First-principles data

| Compound | Symmetry | Theory | Result |
|---|---|---|---|
| Ca3MgSc3Se8 | R-3m, no. 166 | DFT-r2SCAN | interband imaginary permittivity ε″ at 3 eV 3.1; interband imaginary permittivity ε″ at 5 eV 7.0 |
| Ca3Ni2Si3 | Cmcm, no. 63 | DFT-r2SCAN | interband imaginary permittivity ε″ at 0.5 eV 50; interband imaginary permittivity ε″ at 0.75 eV 25; interband imaginary permittivity ε″ at 1 eV 21; interband imaginary permittivity ε″ at 1.25 eV 17; interband imaginary permittivity ε″ at 1.5 eV 14; interband imaginary permittivity ε″ at 2 eV 11 |
| AsLa2Pd4Sb3 | P-4m2, no. 115 | DFT-r2SCAN | interband imaginary permittivity ε″ at 3 eV 11; interband imaginary permittivity ε″ at 5 eV 7.6 |
| Ca2Mg3Rh | R-3m | DFT-r2SCAN | interband imaginary permittivity ε″ at 3 eV 6.6; interband imaginary permittivity ε″ at 5 eV 2.9 |
| B3MgV | Cmcm, no. 63 | DFT-r2SCAN | interband imaginary permittivity ε″ at 3 eV 17; interband imaginary permittivity ε″ at 5 eV 8.6 |
| ZrPdIn | P63/mmc | DFT-r2SCAN | interband imaginary permittivity ε″ at 0.5 eV 43; interband imaginary permittivity ε″ at 0.75 eV 28; interband imaginary permittivity ε″ at 1 eV 27; interband imaginary permittivity ε″ at 1.25 eV 30; interband imaginary permittivity ε″ at 1.5 eV 25; interband imaginary permittivity ε″ at 2 eV 21 |
| Co3SiTa2 | P6_3/mmc, no. 194 | DFT-r2SCAN | interband imaginary permittivity ε″ at 0.5 eV 100; interband imaginary permittivity ε″ at 0.75 eV 68; interband imaginary permittivity ε″ at 1 eV 53; interband imaginary permittivity ε″ at 1.25 eV 44; interband imaginary permittivity ε″ at 1.5 eV 30; interband imaginary permittivity ε″ at 2 eV 22 |
| CuSi2Zr | P4/nmm, no. 129 | DFT-r2SCAN | interband imaginary permittivity ε″ at 0.5 eV 28; interband imaginary permittivity ε″ at 0.75 eV 22; interband imaginary permittivity ε″ at 1 eV 24; interband imaginary permittivity ε″ at 1.25 eV 22; interband imaginary permittivity ε″ at 1.5 eV 25; interband imaginary permittivity ε″ at 2 eV 22 |
| GaLa3N | Imma, no. 74 | r²SCAN+rVV10 | interband imaginary permittivity ε″ at 3 eV 8.1; interband imaginary permittivity ε″ at 5 eV 7.5 |
| Mo3RuV2 | I4_1/amd, no. 141 | DFT-r2SCAN | interband imaginary permittivity ε″ at 3 eV 28; interband imaginary permittivity ε″ at 5 eV 14 |
| LiRh2Y3 | P-3m1, no. 164 | DFT-r2SCAN | interband imaginary permittivity ε″ at 3 eV 8.9; interband imaginary permittivity ε″ at 5 eV 9.4 |
| Al6CuGa | P4/mmm, no. 123 | DFT-r2SCAN | interband imaginary permittivity ε″ at 3 eV 10; interband imaginary permittivity ε″ at 5 eV 2.8 |
| BaPdSiSn2 | I4mm, no. 107 | DFT-r2SCAN | interband imaginary permittivity ε″ at 3 eV 15; interband imaginary permittivity ε″ at 5 eV 5.4 |
| P2Pd8Sr | C2/m, no. 12 | DFT-r2SCAN | interband imaginary permittivity ε″ at 3 eV 11; interband imaginary permittivity ε″ at 5 eV 4.5 |
| CuZnZr6 | Pm-3, no. 200 | DFT-r2SCAN | interband imaginary permittivity ε″ at 3 eV 11; interband imaginary permittivity ε″ at 5 eV 6.7 |
| ordered Hf0.5Zr0.5Ge | R-3m, no. 166 | DFT-r2SCAN | interband imaginary permittivity ε″ at 0.5 eV 44; interband imaginary permittivity ε″ at 0.75 eV 34; interband imaginary permittivity ε″ at 1 eV 27; interband imaginary permittivity ε″ at 1.25 eV 24; interband imaginary permittivity ε″ at 1.5 eV 22; interband imaginary permittivity ε″ at 2 eV 21 |